Al2 Mg3 N4 in C2/c; r2SCAN; ε_elec from r2SCAN: 4.45